Simulation summary

HSEsol gives the (100) surface plane of TlF3 (Pnma, orthorhombic) (film thickness 8.8 Å) an E_vac − E_VBM of 9.75 eV. HSEsol gives the (100) surface plane of NiMgO3 (Pnma, orthorhombic) (film thickness 10.2 Å) (remark: doubtful: this k-mesh is coarse for a metal) an E_vac − E_VBM of 7.52 eV. GGA-PBEsol gives the (100) surface plane of NbSmNaKO5 (P4/nmm, tetragonal) (film thickness 8.5 Å) an E_vac − E_VBM of 2.89 eV. HSE06 predicts that the (001) surface plane of Sr3Si2As4 (C2/c, monoclinic) (film thickness 6.2 Å) has an E_vac − E_VBM of 4.58 eV. HSE06 predicts that the (101) surface of BaAlGeF (P4/nmm) (3.9 Å film) has an E_vac − E_VBM of 3.58 eV. HSEsol predicts that the (100) surface plane of MnInF3 (Ama2, orthorhombic) (film thickness 8.1 Å) (remark: not the ground state) has an E_vac − E_VBM of 6.19 eV. r2SCAN+D4 gives the (001) surface of BaZnCl4 (Pbcn) (6.8 Å film) an E_vac − E_VBM of 8.12 eV. GAM predicts that the (110) surface plane of TaLaO4 (Cmc21, orthorhombic) (film thickness 3.8 Å) has an E_vac − E_VBM of 5.80 eV. LDA predicts that the (11-20) surface plane of Ca4N2ClI (R-3m, rhombohedral) (film thickness 7.4 Å) has an E_vac − E_VBM of 3.12 eV. GGA-PBEsol gives the (11-20) surface plane of GaAuS2 (R-3m, rhombohedral) (film thickness 3.6 Å) an E_vac − E_VBM of 6.15 eV. HSE06 gives a (110) slab of SnCdSb2 (~14 Å thick) an E_vac − E_VBM of 4.88 eV. GAM gives the (100) surface of Cd2HgTe3 (Pmn21) (9.2 Å film) an E_vac − E_VBM of 5.08 eV.